| Formula | Symmetry | Case | Method | Energy of cleavage [J m-2] |
|---|---|---|---|---|
| digallium trisulfide | Cmc2_1, orthorhombic | two-dimensional structure, 1-layer | PET-OMAD-S+D3(BJ) (machine-learned potential) | 0.49 |
| SrBi2O4 | R-3m, rhombohedral | two-dimensional structure, 2-layer slab | HSE06+D3 | 0.20 |